Calculated properties

Within PBE, the (100) facet of ordered Zr₀.₅Ti₀.₅Ge₀.₅Si₁.₅ [C2] (thickness t = 8.7 Å) is found to have a N(E) within ~0.2 eV of EF of 0.464 states/eV per atom.
The (11-20) facet of C₂NbSi [P6₃mc] (thickness t = 4.8 Å) was studied in r²SCAN, where its work function equals 4.0 eV.
A neutral Te vacancy in Mg2TeS [P-4m2] (32-atom cell, from the pure elements) was studied in PET-MAD-S 1.6 (machine-learned potential), where its formation energy equals 4.0 eV.
Within r²SCAN, Ca₆Ge₂OS [Fm-3m] is found to have a ΔEf of -1.4 eV per atom.
The (110) facet of Au₄Mn [I4/m] (thickness t = 9.1 Å) was studied in LDA, where its N(E) within ~0.2 eV of EF equals 0.357 states/eV per atom, its DOS spin polarization near EF equals -24.17 % and its maximum local spin moment equals 3.861 μB.
The (11-20) surface of AuInSe2 [R3m] (4.3 Å film) was studied in PBE (remark: doubtful: it includes the strain energy of another functional's geometry), where its surface energy equals 0.1 J/m^2.
Within r²SCAN+rVV10, an ultrathin sheet of theophrastite (H₂NiO₂) (2-layer stack) is found to have a hole effective mass (harmonic mean over directions) of 1.124 mₑ and a maximum local spin moment of 1.688 μB.
Within TPSS, LaO₃Y [C2/m] (remark: doubtful: it includes the strain energy of another functional's geometry) is found to have a ΔEf of -3.5 eV per atom.
The (10-10) facet of hexagonal Laves phase Os₂Zr (thickness t = 13.4 Å) was studied in vdW-DF2, where its work function equals 3.7 eV.
Phosphorus on the carbon site (next to 2 Hf and 4 Zr) in C₂HfN₃Zr₄ [Cm] (1 out of 6) was studied in PBEsol (remark: doubtful: it includes the strain energy of another functional's geometry), where its energy of substitution equals 1.2 eV.
Al [Fm-3m] was studied in PBEsol, where its N(E) within ~0.4 eV of EF equals 0.418 states/eV per atom.
An ultrathin sheet of β-OPb (2-layer stack) was studied in LDA, where its E_vac − E_CBM equals 2.7 eV.
Within LDA, the (001) surface of AgAl5 [P2/m] (20.8 Å film) is found to have a mean nearest-neighbour (NN) spacing of 2.778 Å, a geometric slab thickness excluding atomic radii of 18.35 Å and a separation of the closest pair of atoms of 2.734 Å.
Within PBEsol, Ga3Al2P5 [R3m] is found to have an atomic volume of 20 Å3/atom.
The (11-20) facet of Bi₂MgSn [R3m] (thickness t = 7.3 Å) was studied in revPBE, where its work function equals 4.3 eV.
Within PBE, the (11-20) facet of AlAs₂B [R3m] (thickness t = 9.3 Å) is found to have a surface energy of 0.5 J/m^2.
Within PBEsol, the (100) facet of ordered Cd₀.₈Zn₀.₂Te [Imm2] (thickness t = 9.2 Å) is found to have an E_vac − E_CBM of 3.7 eV.
B₂FeNi [P2₁/m] was studied in WC, where its computed bandgap equals 0.0 eV.
Within PBE+D3(BJ), CdCl2-type Br₂Cd is found to have an atomic volume of 29 Å3/atom.
Cs2PbGeI6 [P4/m] was studied in revPBE+D3(BJ), where its electron effective mass m* equals 0.17 mₑ.
Experimentally, O2Sn (P42/mnm) has an electron affinity of 4.3 eV. The (100) facet of rutile O₂Sn (thickness t = 7.2 Å) was studied in RPBE, where its E_vac − E_CBM equals 6.5 eV.
Indium on the mercury site in ordered Cd₀.₅Hg₀.₅Te [P3m1] (1 out of 9) was studied in LDA (remark: doubtful), where its energy of substitution equals 0.1 eV.
Co3Ni2Si10 [Immm] was studied in PBE, where its lattice parameter along the a axis equals 3.796 Å, its b lattice parameter equals 5.381 Å, its c-axis lattice parameter equals 19.01 Å, its calculated density equals 4.918 g/cc, its mean nearest-neighbour (NN) spacing equals 2.315 Å and its average distance from Co to its 8 nearest neighbors equals 2.317 Å.
Within rev-vdW-DF2, an ultrathin sheet of S₂W [P6₃/mmc] (2-layer stack) is found to have an electron effective mass m* of 0.62 mₑ.
Within AM05, ordered Sn₀.₁₂₅Ge₀.₃₇₅Si₀.₅C [R3m] (remark: doubtful: it includes the strain energy of another functional's geometry) is found to have a ΔEf of 0.2 eV per atom.
Within r²SCAN+SOC, silver on the platinum site in orthorhombic PtSi (25% Ag doping) is found to have a N(E) within ~0.4 eV of EF of 0.293 states/eV per atom.
Within MACE-MPA-0+D3(BJ) (machine-learned potential), BaO₆SnSrTi [I-4] is found to have a ΔEf of -2.9 eV per atom.
Within AM05, W3Al2MoN6 [Cm] (remark: doubtful: it includes the strain energy of another functional's geometry) is found to have an excess enthalpy over a mechanical mixture of Cm WMoN₂ and Cm WAlN₂ of -30.41 meV atom⁻¹.
CNb₂P MAX phase was studied in LDA, where its N(E) within ~0.4 eV of EF equals 0.347 states/eV per atom.
ordered Na₀.₅Li₀.₅H₂N [Fdd2] was studied in PET-OMAD-S (machine-learned potential), where its Debye temperature ΘD from the average sound velocity equals 515.5 K.
Within revPBE, Au₂Ca₂Pb [P4/mbm] (remark: doubtful) is found to have a N(E) within ~0.2 eV of EF of 0.394 states/eV per atom.
An ultrathin sheet of ordered In₀.₇₅Ga₀.₂₅Te [Pm] (2-layer stack) was studied in LDA, where its electron effective mass m* equals 0.12 mₑ.